Simulation summary

C substituting for Si at the metastable form of the coincidence interface of Si-terminated NiSi2(111) with O-terminated α-quartz SiO2(0001), interfacial solute density of one atom per 0.88 nm², 7:4 surface cells in coincidence at 19.1°, SiO$_2$ side strained by 2.4% and 2.4% | RPBE (remark: not checked against measurements; an idealized interface, with no sites tried inside the SiO2; the partner has distorted; the clean interface may be only metastable) | segregation energy from its most stable form, off the lattice sites beside an empty Si site, in bulk NiSi2 (negative if bound) (most stable site) -2.17 eV
C in place of Si at the coincidence phase boundary where Si-terminated NiSi$_2$(111) meets Si-terminated 3C-SiC(111), substituting on the most compressed Si site, one solute atom per 1.13 nm², matched at 9:13 surface cells, rotated by 13.9°, SiC strained by 2.9% and 2.9% | r2SCAN meta-GGA (remark: not checked against measurements; an idealized interface, with no sites tried inside the SiC; the solute relaxes over 1 Å off that site) | segregation energy from its most stable form, off the lattice sites beside an empty Si site, in bulk NiSi2 (negative if bound) 0.16 eV